With DFT-r2SCAN, we obtain for ordered Hf0.5Ti0.5B2 [Immm] a ρ_calc of 8.06 g/cc, an energy above the convex hull of competing phases of 28 meV/atom, a cohesive energy of the solid of 7.03 eV atom⁻¹ and an electronic density of states at the Fermi level N(EF) of 0.10 per eV per atom.
With r2SCAN+rVV10, we obtain for Tl2Hg3Se4 [C2/c] a ρ_calc of 8.83 g/cc, an energy above the convex hull of competing phases of -22 meV/atom and a cohesive energy of the solid of 2.30 eV atom⁻¹.
With DFT-r2SCAN, we obtain for Fe7RhH [Cm] a ρ_calc of 8.25 g/cc, an energy above the convex hull of competing phases of 22 meV/atom, a cohesive energy of the solid of 4.54 eV atom⁻¹ and an electronic density of states at the Fermi level N(EF) of 0.31 per eV per atom.
With r2SCAN+rVV10, we obtain for Hf7O8N4 [P1] a ρ_calc of 10.57 g/cc, an energy above the convex hull of competing phases of 22 meV/atom and a cohesive energy of the solid of 7.81 eV atom⁻¹.
With r2SCAN+rVV10, we obtain for MgRuSe2 [P-3m1] a ρ_calc of 6.44 g/cc, an energy above the convex hull of competing phases of 231 meV/atom and a cohesive energy of the solid of 4.19 eV atom⁻¹.
Calculations on CaCuHgF7 [R-3] with DFT-r2SCAN yield a ρ_calc of 4.84 g/cc, an energy above the convex hull of competing phases of 115 meV/atom and a cohesive energy of the solid of 3.57 eV atom⁻¹.
With DFT-r2SCAN, we obtain for inverse Heusler Mn2RhGa a ρ_calc of 8.43 g/cc, a cohesive energy of the solid of 4.11 eV atom⁻¹ and an electronic density of states at the Fermi level N(EF) of 0.55 per eV per atom.
With DFT-r2SCAN, we obtain for ScNi4Cd [F-43m] a ρ_calc of 8.23 g/cc, an energy above the convex hull of competing phases of -73 meV/atom, a cohesive energy of the solid of 4.30 eV atom⁻¹ and an electronic density of states at the Fermi level N(EF) of 0.62 per eV per atom.